Simulation summary

Formula, Space group, Case, Method, Specific surface energy [J/m^2]
RuCuO4, No. 14, "(010) face, 8.7 Å thick film", r²SCAN, 0.8